Relaxed structures from a DFT study of (CH3)3CN adsorbed on Al-terminated Al3Ta(110) precovered with 17.2 Al per nm²

They can include metastable forms and reference structures, such as a clean host or a free molecule. Learned potentials proposed many of the starting structures, and made any amorphous part.

A slab (Al90C4H9NTa18), relaxed in rev-vdW-DF2 with the first 48 atoms held:
122
Lattice="10.8783 0 0 -2.7196 12.8247 0 0 0 27.5" pbc="T T F"
Al 1.36 2.138 6
Al 4.079 2.138 6
Al 6.799 2.138 6
Al 9.518 2.138 6
Al -1.36 6.412 6
Al 1.36 6.412 6
Al 4.079 6.412 6
Al 6.799 6.412 6
Al -1.36 10.687 6
Al 1.36 10.687 6
Al 4.079 10.687 6
Al 6.799 10.687 6
Al 0 0 7.36
Ta 2.72 0 7.36
Al 5.439 0 7.36
Ta 8.159 0 7.36
Ta 0 4.275 7.36
Al 2.72 4.275 7.36
Ta 5.439 4.275 7.36
Al 8.159 4.275 7.36
Al 0 8.55 7.36
Ta 2.72 8.55 7.36
Al 5.439 8.55 7.36
Ta 8.159 8.55 7.36
Al 1.36 2.138 8.72
Al 4.079 2.138 8.72
Al 6.799 2.138 8.72
Al 9.518 2.138 8.72
Al -1.36 6.412 8.72
Al 1.36 6.412 8.72
Al 4.079 6.412 8.72
Al 6.799 6.412 8.72
Al -1.36 10.687 8.72
Al 1.36 10.687 8.72
Al 4.079 10.687 8.72
Al 6.799 10.687 8.72
Ta 0 0 10.079
Al 2.72 0 10.079
Ta 5.439 0 10.079
Al 8.159 0 10.079
Al 0 4.275 10.079
Ta 2.72 4.275 10.079
Al 5.439 4.275 10.079
Ta 8.159 4.275 10.079
Ta 0 8.55 10.079
Al 2.72 8.55 10.079
Ta 5.439 8.55 10.079
Al 8.159 8.55 10.079
Al 1.353 2.135 11.43
Al 4.08 2.135 11.44
Al 6.798 2.135 11.44
Al 9.524 2.136 11.433
Al 1.36 6.415 11.434
Al 4.08 6.41 11.435
Al 6.8 6.411 11.441
Al 9.517 6.415 11.438
Al -1.361 10.688 11.439
Al 1.356 10.684 11.441
Al 4.082 10.684 11.442
Al 6.802 10.688 11.439
Ta -0.002 4.282 12.729
Ta 5.439 4.268 12.737
Ta 2.721 8.543 12.736
Ta 2.702 -0.001 12.75
Ta 8.158 8.549 12.75
Ta 5.457 12.822 12.752
Al 2.718 4.259 12.908
Al 8.16 4.259 12.915
Al 0.002 8.545 12.94
Al 5.438 8.542 12.934
Al 2.719 12.804 12.942
Al -2.718 12.814 12.979
Al 1.361 2.146 14.146
Al 4.079 2.113 14.169
Al 6.798 2.111 14.168
Al 9.52 2.144 14.151
Al 1.369 6.382 14.159
Al 4.072 6.376 14.157
Al 6.795 6.382 14.171
Al 9.521 6.387 14.166
Al -1.371 10.673 14.171
Al 1.354 10.666 14.172
Al 4.085 10.664 14.177
Al 6.811 10.675 14.171
Al -0.001 4.217 15.549
Al 2.713 8.495 15.549
Al 5.441 4.218 15.557
Al 8.162 8.45 15.554
Al -0.122 12.77 15.565
Al 5.567 12.771 15.569
Al 2.744 4.226 15.75
Al 8.14 4.218 15.777
Al 5.405 8.368 15.844
Al 2.724 12.78 15.839
Al 0.031 8.336 15.864
Al 8.165 12.716 16.61
Al 4.087 2.093 16.984
Al 6.795 2.085 16.992
Al 1.377 2.176 16.968
Al 9.509 2.167 16.972
Al 1.379 6.262 16.996
Al 4.067 6.291 16.994
Al 6.805 6.289 16.996
Al 9.506 6.261 16.993
Al -1.208 10.435 16.959
Al 6.653 10.444 16.961
Al 1.386 10.593 16.962
Al 4.056 10.606 16.966
N 8.164 11.206 17.885
H 1.295 0.262 19.428
H 9.625 0.282 19.437
C 8.166 11.323 19.391
H -0.54 11.541 19.544
H 5.997 11.574 19.537
H -1.834 9.339 19.654
H 7.259 9.353 19.659
C -1.456 12.071 19.854
C 6.92 12.087 19.855
C 8.157 9.907 19.982
H -1.444 12.159 20.951
H 6.905 12.167 20.952
H 8.16 9.94 21.081

A slab (Al90C4H9NTa18), relaxed in rev-vdW-DF2 with the first 48 atoms held:
122
Lattice="10.8783 0 0 -2.7196 12.8247 0 0 0 27.5" pbc="T T F"
Al 1.36 2.138 6
Al 4.079 2.138 6
Al 6.799 2.138 6
Al 9.518 2.138 6
Al -1.36 6.412 6
Al 1.36 6.412 6
Al 4.079 6.412 6
Al 6.799 6.412 6
Al -1.36 10.687 6
Al 1.36 10.687 6
Al 4.079 10.687 6
Al 6.799 10.687 6
Al 0 0 7.36
Ta 2.72 0 7.36
Al 5.439 0 7.36
Ta 8.159 0 7.36
Ta 0 4.275 7.36
Al 2.72 4.275 7.36
Ta 5.439 4.275 7.36
Al 8.159 4.275 7.36
Al 0 8.55 7.36
Ta 2.72 8.55 7.36
Al 5.439 8.55 7.36
Ta 8.159 8.55 7.36
Al 1.36 2.138 8.72
Al 4.079 2.138 8.72
Al 6.799 2.138 8.72
Al 9.518 2.138 8.72
Al -1.36 6.412 8.72
Al 1.36 6.412 8.72
Al 4.079 6.412 8.72
Al 6.799 6.412 8.72
Al -1.36 10.687 8.72
Al 1.36 10.687 8.72
Al 4.079 10.687 8.72
Al 6.799 10.687 8.72
Ta 0 0 10.079
Al 2.72 0 10.079
Ta 5.439 0 10.079
Al 8.159 0 10.079
Al 0 4.275 10.079
Ta 2.72 4.275 10.079
Al 5.439 4.275 10.079
Ta 8.159 4.275 10.079
Ta 0 8.55 10.079
Al 2.72 8.55 10.079
Ta 5.439 8.55 10.079
Al 8.159 8.55 10.079
Al 1.356 2.134 11.441
Al 4.082 2.135 11.442
Al 6.802 2.138 11.439
Al 9.517 2.139 11.438
Al 1.36 6.409 11.44
Al 4.078 6.41 11.44
Al 6.804 6.41 11.433
Al 9.512 6.41 11.43
Al -1.36 10.689 11.434
Al 1.36 10.685 11.435
Al 4.08 10.685 11.441
Al 6.797 10.689 11.438
Ta 2.719 8.543 12.737
Ta 8.157 8.557 12.729
Ta 0.001 12.818 12.736
Ta 8.158 -0.001 12.75
Ta -0.018 4.274 12.75
Ta 5.456 4.273 12.752
Al 2.719 4.255 12.942
Al -0.002 8.534 12.908
Al 5.44 8.533 12.916
Al -2.717 12.82 12.939
Al 2.719 12.817 12.933
Al 8.16 4.265 12.98
Al -1.359 6.421 14.146
Al 1.354 2.116 14.172
Al 4.085 2.114 14.177
Al 6.811 2.125 14.171
Al 9.507 2.123 14.171
Al 1.359 6.387 14.169
Al 4.078 6.386 14.168
Al 6.8 6.418 14.152
Al -1.352 10.657 14.159
Al 1.352 10.651 14.157
Al 4.075 10.657 14.171
Al 6.801 10.662 14.166
Al 8.157 8.492 15.549
Al -0.007 12.768 15.549
Al -0.123 4.22 15.565
Al 5.566 4.221 15.569
Al 2.72 8.493 15.558
Al 5.442 12.725 15.553
Al 2.723 4.228 15.84
Al 0.024 8.501 15.752
Al 5.42 8.494 15.779
Al 2.684 12.643 15.839
Al 8.189 12.612 15.861
Al 8.162 4.166 16.61
Al 6.651 1.892 16.96
Al 9.668 1.886 16.958
Al 1.385 2.041 16.963
Al 4.055 2.054 16.966
Al 1.366 6.367 16.984
Al 4.074 6.359 16.992
Al 6.788 6.442 16.972
Al -1.344 6.45 16.968
Al -1.342 10.539 16.997
Al 6.786 10.537 16.994
Al 1.347 10.567 16.995
Al 4.085 10.566 16.997
N 8.161 2.655 17.885
C 8.162 2.769 19.391
H 6.88 4.537 19.439
H 9.425 4.55 19.438
H -0.546 3.016 19.535
H 5.991 2.993 19.545
H 7.28 0.786 19.65
H 9.065 0.796 19.651
C 6.909 3.518 19.858
C 9.41 3.53 19.854
C 8.169 1.351 19.977
H 6.897 3.6 20.955
H 9.427 3.607 20.952
H 8.169 1.381 21.077
